First-principles data

| Formula | Case | Functional | Remark | I 3d5/2 BE shift (after adding the work function of the surface without adsorbates, reference: I attached to H in HI vapor) [eV] | I 3d5/2 BE shift, initial-state part (adsorbate-free surface WF added, reference: I bonded to H in gas-phase HI) [eV] | I 3d5/2 BE shift due to final-state effects, referenced to I bound to H in HI vapor (WF of the adsorbate-free surface added to the BE) [eV] |
|---|---|---|---|---|---|---|
| Mo(110) (clean surface) | I atom (bonded to H, and to 2 Mo of the surface) of intact adsorbed HI, θ = 0.89 nm⁻² | r2SCAN ΔSCF on r2SCAN+rVV10 geometries | not checked against measurements; at best metastable, as a reacted form is lower | -1.94 | 1.96 | -3.90 |